First-principles data

BaI₄(010) surface [P1̄, triclinic] (t_film = 15.7 Å) was studied in HLE17, where its electron affinity equals 5.55 eV. Within r²SCAN, ReRb₂I₆(111) surface [Fm3̄m, cubic] (t_film = 19.4 Å) (remark: not the ground state) is found to have an electron affinity of 4.26 eV. Lu substituting for Sc in a sheet of ScOBr (1 in 8) was studied in GGA-PBEsol, where its electron affinity equals 3.87 eV. SrLiP(112̄0) surface [P6₃/mmc, hexagonal] (t_film = 6.5 Å) was studied in rVV10, where its electron affinity equals 3.24 eV. A 2D sheet of TiHfSSe₃ was studied in HSEsol, where its electron affinity equals 5.30 eV. Within HSE, SnCdK₂S₄(001) surface [I4̄2m, tetragonal] (t_film = 6.7 Å) is found to have an electron affinity of 5.21 eV. AlLuMgO₄(112̄0) surface [R3m, rhombohedral] (t_film = 6.7 Å) was studied in HISS, where its electron affinity equals 1.50 eV. TaGdNaKO₅(100) surface [P4/nmm, tetragonal] (t_film = 5.6 Å) was studied in r²SCAN, where its electron affinity equals 1.75 eV. The (001) surface plane of LaSe₂ (lanthanum diselenide) [P2₁/c, monoclinic] (t_film = 4.2 Å) was studied in HSE, where its electron affinity equals 3.39 eV. Within HSE, the (100) surface of Cd4HgSe5 [I-4m2] (6.5 Å film) is found to have an electron affinity of 4.02 eV. The (100) surface of Sr4PbSe5 [I4/m] (9.8 Å film) was studied in HISS+SOC, where its electron affinity equals 2.50 eV. Within r²SCAN, Ga₄InP₅(112̄0) surface [R3m, rhombohedral] (t_film = 7.8 Å) is found to have an electron affinity of 4.02 eV.